Crystal, System, Theory, Remark, Result
a free-standing (001) film of 2 cation layers cut from tetragonal (P42/nmc) Hf0.5Zr0.5O2, "indexed on a 3.6 × 3.6 × 5.2 Å cell, Hf and Zr in alternate planes, in-plane lattice relaxed, with areas as cut, bare, held to its symmetry", one-shot HSE06 on r2SCAN+rVV10 orbitals and geometries, not checked against measurements; keeps its phase only while its symmetry is held; the k-mesh can miss a band edge, IP (average of both sides) 9.44 eV; electron affinity averaged over both surfaces 2.85 eV; calculated E_gap (counting any surface states) 6.58 eV
unsupported 8-cation-layer (110) slab cleaved from ferroelectric o-ZrO2 (Pca21), "polar axis along c, 1 HF adsorbed on each surface per 37 Å² cell", one-shot HSE06 on r2SCAN+rVV10 orbitals and geometries, this method missed its lab check; sensitive to the arrangement of H; the k-mesh can miss a band edge, mean bulk-based ionization potential (IP) of the top and bottom surfaces 8.27 eV
a free-standing (100) film of 6 cation layers cut from monoclinic (P21/c) HfO2, with 2 HF taken up on each face per 27 Å² cell, r2SCAN+rVV10, the same calculation in HSE06 missed its lab check; sensitive to the arrangement of H; the k-mesh can miss a band edge, mean bulk-based ionization potential (IP) of the top and bottom surfaces 7.96 eV
a free-standing (110) film of 2 cation layers cut from α-PbO2-type (Pbcn) TiO2, "indexed on a 4.5 × 5.5 × 4.9 Å cell, bare", one-shot HSE06 on r2SCAN+rVV10 orbitals and geometries, not checked against measurements; the k-mesh can miss a band edge, IP (average of both sides) 8.54 eV
free-standing rock-salt (Fm-3m) MgO(110) slab with 10 cation layers, "2×2 lateral supercell (A = 50 Å²), top and bottom surfaces each carrying 3 H2O", r2SCAN+rVV10, not checked against measurements; sensitive to the arrangement of H; the k-mesh can miss a band edge, ionization energy of the surface with the higher vacuum level 5.51 eV; ionisation energy I measured to the lower of the slab's two vacuum levels 5.37 eV; electron affinity χ on the side with the higher vacuum level 1.33 eV; depth of the conduction band minimum below the lower of the two surface vacuum levels 1.18 eV; calculated E_gap (counting any surface states) 4.19 eV